Simulation summary

Formula & Space group & Method & Remark & Energy of mixing from Ca4Sc6O13 and Ca4Ga6O13 in the I-43m structure [meV/atom] \\
\hline
Ca4Ga2O13Sc4 & I-42m, #121 & HSE06 & doubtful: it includes the strain energy of another functional's geometry & 2.540 \\